First-principles data

Rb2GdErS4 (P-3m1) / r2SCAN+rVV10 / Er–S nearest-neighbor distance: 2.74 angstrom / Gd–S nearest-neighbor distance: 2.78 angstrom / Rb–S nearest-neighbor distance: 3.30 angstrom